First-principles data

[WC] Rb4MoS4 in P-43m, +1.2% shear strain between [110] and [001]: largest spin moment on one atom = 1.417 μB
[HSE06] Sr2CuF6 in Cmce, +0.5% uniaxial strain along [100]: largest spin moment on one atom = 0.804 μB
[PBEsol] tetragonal Pr2Zr2O5S2 in I4/mmm, at p = 5 GPa: largest spin moment on one atom = 1.888 μB
[r²SCAN+D3(BJ)] triclinic C30H15IN9 in P1, at p = 1 GPa (remark: doubtful: the cell isn't fully relaxed): largest spin moment on one atom = 0.096 μB
[LAK] rhombohedral Mg3ZnV2O8 in R-3m, under uniaxial strain of +2.4% in the [0001] direction: largest spin moment on one atom = 1.043 μB
[r²SCAN] monoclinic Mg2Cr2O7 in C2/m, ↑↑ spin arrangement (remark: doubtful: the cell isn't fully relaxed): largest spin moment on one atom = 1.104 μB
[HSE06] orthorhombic Co2Pt in Cmcm, moments aligned ↑↑↓↓: largest spin moment on one atom = 2.191 μB
[r²SCAN] triclinic C6H12CuN2O8 in P-1: largest spin moment on one atom = 0.683 μB
[SCAN+rVV10] ScAgCu2F8 in I-4: largest spin moment on one atom = 0.804 μB
[PBEsol+SOC] tetragonal Cs2FeBrF6 in I4/mmm, under uniaxial strain of -2.4% in the [110] direction: largest spin moment on one atom = 4.066 μB, largest orbital moment on one atom, in size = 0.014 μB
[HSE06] triclinic CrAs2S4 in P-1: largest spin moment on one atom = 3.378 μB
[mBJ] cubic NaMoGa2F6 in Fm-3m: largest spin moment on one atom = 2.606 μB